| Compound | Symmetry | System | Functional | Remark | ΔE_sub [eV] |
|---|---|---|---|---|---|
| CdI2-type SiS2 | - | Mn atom occupying a Si lattice site, 1 out of 9 | HSE | doubtful: it includes the strain energy of another functional's geometry | 0.1 |
| BaAg2BiAs | P4/nmm | Rb atom occupying a Ba lattice site, 1 out of 8 | PET-OMat-S (machine-learned potential) | - | 1.6 |
| Y2PdCuAl4 | Amm2 | Au substituting for Cu, 1 in 4 | r²SCAN | - | -1.0 |
| rock-salt GaN | - | Be atom occupying a Ga lattice site, 1 out of 27 | HSE | doubtful: it includes the strain energy of another functional's geometry | 1.0 |
| Ba2Pt4Ga3Sb | C222 | La substituting for Ba, 1 in 6 | WC | doubtful: it includes the strain energy of another functional's geometry | -0.5 |
| A15-type V3Ge | - | Rh atom occupying a Ge lattice site, 1 out of 8 | GGA-PBEsol | - | 0.2 |
| BiFeO3 | R-3 | Sn atom occupying a Bi lattice site, 1 out of 8 | r²SCAN | doubtful: it includes the strain energy of another functional's geometry | 0.3 |
| TiWMn4 | F-43m | Mg atom occupying a Ti lattice site, 1 out of 4 | BLYP | doubtful: it includes the strain energy of another functional's geometry | 1.0 |
| LaRh6Si3Sb | P-6m2 | Pb atom occupying a Si lattice site, 1 out of 9 | HSE | - | 2.1 |
| ZrTa5Al2C4 | P-3m1 | W substituting for Ta (site 3 of 3), 1 in 20 | r²SCAN | - | 2.0 |
| Pd3S | Cmcm | Mo atom occupying a Pd lattice site (10-fold site), 1 out of 24 | GGA-PBEsol | - | 0.5 |
| Ag2Al | P2/m | Mg substituting for Ag (next to 10 Ag and 2 Al), 1 in 16 | MACE-MPA-0 (machine-learned potential) | - | -0.4 |
| In3Al5P6As2 | Pm | Hf atom occupying an In lattice site (site 2 of 3), 1 out of 6 | HSE | doubtful: it includes the strain energy of another functional's geometry | 0.6 |
| TaSn2S4Se2 | P-3m1 | Al substituting for Sn, 1 in 8 | PET-OMAD-S (machine-learned potential) | doubtful: it includes the strain energy of another functional's geometry | -1.0 |
| β-PbO2 | P42/mnm | vanadium atom occupying a Pb lattice site, 1 out of 8 | GGA-PBEsol | - | -4.5 |
| SrCu2O2 | I41/amd | Te atom occupying a Cu lattice site, 1 out of 12 | r²SCAN | - | 0.9 |